Simulation summary

At the r2SCAN+rVV10 level, polar o-HfO$_2$ co-doped on the cation sublattice with Al (6.25%) and Nb (6.25%) ((001) film, biaxial strain ε = -2%, one quasi-random cation arrangement in a Hf$_{28}$Al$_2$Nb$_2$O$_{64}$ cell) shows a mean Born effective charge of Al of 3.42 e, a mean Born effective charge of Hf of 5.21 e, a mean Born effective charge of Nb of 6.08 e and a mean Born effective charge of O of -2.58 e.

At the DFT-r2SCAN level, Si on O's site in monoclinic ZrO2 (P21/c) (on the 4e site with 3 Zr + 1 O neighbours at a mean 2.21 Å) shows a distance from the Si atom to its nearest neighbour, O (charge 0) of 1.76 Å, a displacement of the Si atom from the lattice site (charge 0) of 1.27 Å, a distance from the Si atom to its nearest neighbour, Zr (charge -2) of 2.44 Å and a displacement of the Si atom from the lattice site (charge -2) of 1.13 Å.

According to B2GP-PLYP-D3(BJ)//ωB97X-D3(BJ), dissociative ionization of gaseous AlH$_3$(AsH$_3$) by electron impact to give AlH$_3$ + AsH$_3$⁺ + 2 e⁻ (remark: not checked against measurements) has a thermochemical threshold energy at 0 K of 10.12 eV.

At the DFT-HSE06 level, a nearest-neighbor V$_{\mathrm{O}}$–N$_{\mathrm{O}}$ pair in rutile stannic oxide (charge +2, spin 1/2, about C2v symmetry, nucleus: O with 3 Sn at 2.04 to 2.11 Å, 2.85 Å from the atom with the most spin, mean of 4 alike) shows a principal ¹⁷O hyperfine value (smallest in size) of 1.27 MHz, a principal ¹⁷O hyperfine value (middle in size) of 2.26 MHz, a principal ¹⁷O hyperfine value (largest in size) of -8.35 MHz and a core-polarization part of the isotropic ¹⁷O hyperfine coupling of 2.10 MHz.

According to transition-state theory on RPBE//r2SCAN+rVV10, the reaction SiH2Cl2(g) → SiHCl2* + H* (dissociative adsorption) at the two atoms of one dimer (bare Si and bare Si) on clean Si(001)-2×1, with one Ge atom in the nearest like top site that isn't bonded to the site (2.36 nm² cell) (remark: r2SCAN+rVV10 missed its lab check on barriers) has a log10 of the rate of crossing the barrier in s⁻¹ (from the gas at 1 Torr, per free site, 400 °C) of -2.0, a log10 of the rate of crossing the barrier in s⁻¹ (from the gas at 1 Torr, per free site, 600 °C) of -1.2, a log10 of the rate of crossing the barrier in s⁻¹ (from the gas at 1 Torr, per free site, 800 °C) of -0.7 and a log10 of the rate of crossing the barrier in s⁻¹ (from the gas at 1 Torr, per free site, 1000 °C) of -0.3.

According to DFT-r2SCAN, Au grain-boundary diffusion in fcc Cu along the Σ5 (310)[001] symmetric tilt boundary (remark: this method missed its lab check) has a segregation energy from its most stable site in bulk Cu (negative if bound) of -0.68 eV.

At the CCSD(T)//ωB97X-D3(BJ) level, the metathesis reaction MoI$_4$ + SiH$_2$Cl$_2$ → MoClI$_3$ + SiH$_2$ClI in the gas phase (remark: not checked against measurements) shows a reaction enthalpy at 298 K of 32.8 kJ/mol.

At the B2GP-PLYP-D3(BJ)//ωB97X-D3(BJ) level, dissociative ionization of gaseous CF$_3$CH$_2$OCF$_2$CHF$_2$ by electron impact to give CHF$_2$CF$_2$OCH$_2$ + CF$_3$⁺ + 2 e⁻ (parent molecule: 1,1,2,2-tetrafluoroethyl 2,2,2-trifluoroethyl ether) (remark: this method's mean absolute error is over its lab check's limit) shows a thermochemical threshold energy at 0 K of 13.04 eV.

At the one-shot HSE06 on r2SCAN+rVV10 orbitals and geometries level, a free-standing (001) film of 6 cation layers cut from polar orthorhombic (Pca21) HfO2 (polar axis c, 1×2 cell, with 2 × (OH⁻ added on the positive face and H⁺ added on the negative face), doped with 1 La for Hf and 1 F for O per 52 Å² cell, dopants in the middle layers) (remark: not checked against measurements) shows a solution energy (taking up hexagonal La2O3 and HF and giving off monoclinic HfO2 and H2O) of -0.809 eV per La.

At the DFT-HSE06 level, a threefold-coordinated Si with two O and one Si neighbours and an unpaired dangling bond, near the SiO$_2$/Si(001) interface (model 2) (0.9 Å into the amorphous SiO2 from interface 1, total charge -1, reaction: Si-H + H in a bond of the channel → bare Si + H2) (remark: one path at one site in one model; the bonds that change differ from those named; an end point may not be fully relaxed; more than one step, with one saddle converged; this method missed its lab check) shows an energy of the transition state relative to the neutral dangling bond alone, H2 in the gas and an electron at the conduction edge of Si of 1.27 eV.

According to transition-state theory on optB88-vdW//r2SCAN+rVV10, the reaction EtOH → OEt* + H* (by O-H scission; EtOH = ethanol) on native copper oxide modeled as Cu$_2$O(100) with 5.6 bridging OH nm⁻² (1.43 nm² slab cell, gas phase at 10 Pa) (remark: r2SCAN+rVV10 missed its lab check on sticking probabilities; with estimated vibrations) has a log10 of the rate constant of the reaction from the adsorbed state in s⁻¹ (250 °C) of 5.6.

According to DFT-PBEsol, the Σ7 (321)[-111] symmetric tilt grain boundary in bcc Mo (extension normal to the interface at 0 K, in-plane cell vectors frozen, 30-site bicrystal, minimum width 2.7 Å, interfaces 13 Å apart, 450 eV kinetic energy cutoff, strain relative to the solute-free bicrystal length, tensile stress positive) has a normal stress (at 0% strain) of 0.5 GPa, a normal stress (at 3% strain) of 10.1 GPa, a normal stress (at 6% strain) of 18.1 GPa, a normal stress (at 9% strain) of 24.1 GPa, a normal stress (at 10.5% strain) of 26.1 GPa and a normal stress (at 11.25% strain) of 23.4 GPa.

At the optB88-vdW//rev-vdW-DF2 level, the reaction MoF6(g) + 7 SiHCl3(g) → MoSi2(s) + 7/2 SiCl4(g) + 3/2 SiF4(g) + 7 HCl(g) (remark: this method missed its lab check, putting depositions too far uphill) shows an electronic reaction energy of -1.47 eV, a reaction free energy with each gas at 1 bar (200 °C) of -3.59 eV, a reaction free energy with each gas at 1 bar (300 °C) of -4.01 eV and a reaction free energy with each gas at 1 bar (400 °C) of -4.43 eV.

According to LAK on r2SCAN geometries, an O atom (bonded to 2 Ga and 1 Zn; 3.01 Å from the defect) at an O vacancy holding two H (charge +2; as one H on metal and a hydroxyl; the missing O was bonded to 2 In, 1 Ga and 1 Zn; nearest metals Ga at 1.7 Å, In at 2.2 Å, Zn at 2.6 Å, In at 2.7 Å and Ga at 3.7 Å) in amorphous indium gallium zinc oxide with an atomic ratio of In:Ga:Zn = 1:3:2 (remark: such values missed their lab check; a learned potential made the glass; the sign means little, as η is near 1) has a quadrupole coupling C_Q of ¹⁷O of -4.55 MHz.

According to B3LYP-D4/C-PCM, the fourth intermediate in the aqueous cleavage of the Si-N bond of Si(NH2)3-NHSi(CH3)3 (a cluster model of SiCN) by H3PO4 (3 further explicit waters, etchant at 1 mol/L, associative path; at this point: adduct) has a Si-N distance (bond to the leaving group) of 1.741 Å, a Si-O distance (new bond) of 1.668 Å and an angle between the new bond and the bond to the leaving group of 118 degrees.

At the DFT-r2SCAN level, a Ga atom (bonded to 4 O; 3.10 Å from the defect) at an O vacancy holding two H (charge +2; as one H on metal and a hydroxyl; the missing O was bonded to 2 Ga and 1 Zn; nearest metals Ga at 2.0 Å, Zn at 2.1 Å, Ga at 2.5 Å, Ga at 3.1 Å and In at 3.4 Å) in a-InGaZnO$_4$ (remark: such values missed their lab check; a learned potential made the glass) shows a quadrupole coupling C_Q of ⁷¹Ga of -16.6 MHz and a field-gradient asymmetry η of 0.87.